## InAlGa2P3As in Pm, monoclinic
AM05 results
E_mix (ref. InGa3P3As and InAl3P3As, both Amm2): -0.341 meV atom⁻¹